formula, symmetry, case, functional, result
Pt2NiCuAl6, P3m1, -, r2SCAN+rVV10, density of states within about 0.2 eV of the Fermi energy 0.187 states/eV per atom
CdI2-type PdTe₂, -, (101̄0) in-plane biaxial strain of -3%, r2SCAN+SOC, density of states within about 0.2 eV of the Fermi energy 0.468 states/eV per atom; average Fermi velocity 6.383 10⁵ m/s; mean in-plane stress σ_∥ (positive = tensile) -2.629 GPa